DFT results

Task: estimate the harmonic transition-state theory on rev-vdW-DF2 result for the reaction AlF* → Al* + F* on Mo(111) (remark: this method missed its lab check on barriers).
Answer: log10 of the forward rate constant in s⁻¹ (200 °C) 8.7, log10 of the forward rate constant in s⁻¹ (300 °C) 9.4, log10 of the forward rate constant in s⁻¹ (400 °C) 9.9, log10 of the backward rate constant in s⁻¹ (300 °C, per site at unit coverages) 10.7 and log10 of the reaction probability per collision from the gas (300 °C) 0.0

Q: What does harmonic transition-state theory on RPBE//rev-vdW-DF2 give for the elementary step Al(N(CH3)2)2(Me-amd)* → Al(N(CH3)2)(Me-amd)* + N(CH3)2* over Al3Sc(111) with mixed Al/Sc termination (Me-amd: N,N'-dimethylacetamidinate) (remark: the barrier may be too low, as DFT didn't follow the whole path)?
A: The log10 of the forward rate constant in s⁻¹ (200 °C) is 7.7, the log10 of the forward rate constant in s⁻¹ (300 °C) is 8.5, the log10 of the forward rate constant in s⁻¹ (400 °C) is 9.2, the log10 of the backward rate constant in s⁻¹ (300 °C, per site at unit coverages) is 2.3 and the log10 of the reaction probability per collision from the gas (300 °C) is -13.9.

Q: What does harmonic transition-state theory on rev-vdW-DF2 give for the reaction Al(C2H5)2(CH3)* → Al(C2H5)(CH3)* + C2H5* on Al-terminated Al3Ta(110) (remark: this method missed its lab check on barriers)?
A: The log10 of the forward rate constant in s⁻¹ (200 °C) is 10.6, the log10 of the forward rate constant in s⁻¹ (300 °C) is 11.1, the log10 of the forward rate constant in s⁻¹ (400 °C) is 11.4, the log10 of the backward rate constant in s⁻¹ (300 °C, per site at unit coverages) is 10.2 and the log10 of the reaction probability per collision from the gas (300 °C) is 0.0.

Task: estimate the harmonic transition-state theory on optB88-vdW//rev-vdW-DF2 result for the reaction NiCl* → Ni* + Cl* on Al/Ni-terminated NiAl(110) precovered with 6.4 CH per nm² (surface cell area 0.94 nm²) (remark: the same calculation in rev-vdW-DF2 missed its lab check on clean surfaces' barriers; the surface itself rearranges; the layer rearranges into a lower form than its reference; the layer has a lower arrangement that the search missed; counts from the reactant's rearranged layer).
Answer: log10 of the forward rate constant in s⁻¹ (200 °C) 9.2, log10 of the forward rate constant in s⁻¹ (300 °C) 9.8 and log10 of the forward rate constant in s⁻¹ (400 °C) 10.2

Task: estimate the harmonic transition-state theory on RPBE//rev-vdW-DF2 result for Cp(ads) + O(ads) → cyclo[CCHCHCHCH](ads) + OH(ads) on the Rh(211) surface.
Answer: log10 of the forward rate constant in s⁻¹ (200 °C, per site at unit coverages) -2.4, log10 of the forward rate constant in s⁻¹ (300 °C, per site at unit coverages) 0.2, log10 of the forward rate constant in s⁻¹ (400 °C, per site at unit coverages) 2.1 and log10 of the backward rate constant in s⁻¹ (300 °C, per site at unit coverages) 3.1

Task: estimate the harmonic transition-state theory on RPBE//rev-vdW-DF2 result for the reaction SiBr3* → SiBr2* + Br* on Si-terminated NbSi2(10-12) (remark: no saddle was found on the path).
Answer: log10 of the forward rate constant in s⁻¹ (200 °C) 11.6, log10 of the forward rate constant in s⁻¹ (300 °C) 12.0, log10 of the forward rate constant in s⁻¹ (400 °C) 12.2 and log10 of the backward rate constant in s⁻¹ (300 °C, per site at unit coverages) 8.8

Task: estimate the harmonic transition-state theory on rev-vdW-DF2 result for the elementary step CH3C* → CH2C* + H* at the Si/Ti-terminated (0001) surface of Ti5Si3 (remark: this method missed its lab check on barriers; the program warned about an electronic state; the barrier may be too low, as DFT didn't follow the whole path).
Answer: log10 of the forward rate constant in s⁻¹ (200 °C) 5.9, log10 of the forward rate constant in s⁻¹ (300 °C) 7.2, log10 of the forward rate constant in s⁻¹ (400 °C) 8.1 and log10 of the backward rate constant in s⁻¹ (300 °C, per site at unit coverages) -0.4

Q: What does harmonic transition-state theory on optB88-vdW//rev-vdW-DF2 give for the elementary step CH2C* → CHC* + H* at the Al/Ir-terminated (110) surface of IrAl (remark: the same calculation in rev-vdW-DF2 missed its lab check on barriers)?
A: The log10 of the forward rate constant in s⁻¹ (200 °C) is 2.4, the log10 of the forward rate constant in s⁻¹ (300 °C) is 4.4, the log10 of the forward rate constant in s⁻¹ (400 °C) is 5.7 and the log10 of the backward rate constant in s⁻¹ (300 °C, per site at unit coverages) is 3.2.

Q: What does harmonic transition-state theory on rev-vdW-DF2 give for the fragmentation of surface-bound CH2NH into surface-bound CH2 and NH on the (001) face of beta-Mo2N terminated by molybdenum and nitrogen (remark: this method missed its lab check on barriers)?
A: The log10 of the forward rate constant in s⁻¹ (200 °C) is -3.3, the log10 of the forward rate constant in s⁻¹ (300 °C) is -0.4, the log10 of the forward rate constant in s⁻¹ (400 °C) is 1.7, the log10 of the backward rate constant in s⁻¹ (300 °C, per site at unit coverages) is -4.7 and the log10 of the reaction probability per collision from the gas (300 °C) is 0.0.

Task: estimate the harmonic transition-state theory on RPBE//rev-vdW-DF2 result for c-[C(C(CH)(CH3))CCHC(CH3)(O)CHCH]* → c-[C(C(C)(CH3))CCHC(CH3)(O)CHCH]* + H* on Ru(10-11).
Answer: log10 of the forward rate constant in s⁻¹ (200 °C) 7.7, log10 of the forward rate constant in s⁻¹ (300 °C) 8.7, log10 of the forward rate constant in s⁻¹ (400 °C) 9.4 and log10 of the backward rate constant in s⁻¹ (300 °C, per site at unit coverages) 7.2

Q: What does harmonic transition-state theory on r²SCAN+rVV10//rev-vdW-DF2 give for the reaction Ir(acac)(CO)2* → Ir(CO)2* + acac* on Si-terminated IrSi(011) (axes b < a < c) (acac: acetylacetonate) (remark: the same calculation in rev-vdW-DF2 missed its lab check on barriers)?
A: The log10 of the forward rate constant in s⁻¹ (200 °C) is 11.1, the log10 of the forward rate constant in s⁻¹ (300 °C) is 11.6, the log10 of the forward rate constant in s⁻¹ (400 °C) is 12.0, the log10 of the backward rate constant in s⁻¹ (300 °C, per site at unit coverages) is 0.0 and the log10 of the reaction probability per collision from the gas (300 °C) is 0.0.

Q: What does harmonic transition-state theory on optB88-vdW//rev-vdW-DF2 give for the reaction Si3H8* → SiH3SiHSiH3* + H* on Si-terminated CoSi2(111) precovered with 6.3 CH2CHCH2 per nm² (surface cell area 1.12 nm²) (remark: the same calculation in rev-vdW-DF2 missed its lab check on clean surfaces' barriers; the surface itself rearranges; the search may have missed a lower arrangement of the layer; the barrier may be too low, as DFT didn't follow the whole path)?
A: The log10 of the forward rate constant in s⁻¹ (200 °C) is -10.8, the log10 of the forward rate constant in s⁻¹ (300 °C) is -7.0, the log10 of the forward rate constant in s⁻¹ (400 °C) is -4.4 and the log10 of the reaction probability per collision from the gas (300 °C, if the layer doesn't block it) is -17.9.